Calculated properties

gaseous SiH3(NC4H8), name: (pyrrolidino)silane by G0W0@ωB97X-D3(BJ)//ωB97X-D3(BJ) (remark: not checked against measurements) → BE of occupied level 16 (levels counted from the highest, degeneracies grouped) 23.4 eV, BE of occupied level 17 (levels counted from the highest, degeneracies grouped) 24.1 eV, BE of occupied level 18 (levels counted from the highest, degeneracies grouped) 28.2 eV